First-principles data

compound	space group	case	theory	remark	result
alpha-quartz SiO2	-	complex formed by Si-site Ge and a Na interstitial, spin state with total moment 0 μB for defect charge +1 and 1 μB for defect charge 0, metastable form of the defect at charge 0	DD-r2SCAN	one charge is never the lowest (negative U)	ΔQ (+1/0) 5.42 amu^½ Å; maximum atomic displacement between charge states +1 and 0 0.48 Å
monoclinic ZrO2	No. 14	complex formed by Zr-site Al and O-site F, charge +1, spin 1/2, on the O site with 3 Zr at a mean 2.09 Å, about C1 symmetry, nucleus: Zr with 7 O at 2.03 to 2.32 Å, 2.13 Å from the atom with the most spin	DD-PBE0 on HSE06 geometries	a lower, rearranged state exists; the isotropic part is numerically unsure by about 3 MHz; the isotropic part lacks core polarization	isotropic hyperfine parameter a for zirconium-91 12.9 MHz
reaction Cu(Me-amd)* → Cu(CH3NC(CH3)NCH2)* + H* on Al-terminated θ-CuAl2(001) precovered with 2.7 CH3CH(CH2)CH3 per nm²	-	1.46 nm² cell, Me-amd: N,N'-dimethylacetamidinate	r2SCAN+rVV10//rev-vdW-DF2	the same calculation in rev-vdW-DF2 missed its lab check on clean surfaces' barriers; the surface itself rearranges; the layer rearranges into a higher form than its reference, and a lower one may exist; the search may have missed a lower arrangement of the layer	ETS − EIS, with the adsorbed reactant as initial state 0.80 eV; saddle-point energy with respect to the gaseous reactant -4.25 eV; ΔETS relative to the clean surface (gas-phase reference for both) 0.02 eV
N interstitial near the amorphous Al2O3/amorphous InGaZnO4 interface	-	1.1 Å into the amorphous InGaZnO4 from interface 1, bonded to 1 Ga + 2 O at charge +3, bonded to 1 Al + 1 Ga + 1 O + 1 Zn at charge -1	HSE06	one site in one model	net spin polarization N↑ − N↓ in charge state +2 1 μB; minimum bond length at the N atom (N–O bond), charge state +2 1.132 Å; intrinsic atomic orbital (IAO) partial charge of N in charge state +2 0.14 e; peak single-atom spin from Hirshfeld population analysis, on N, in the +2 charge state 0.46 μB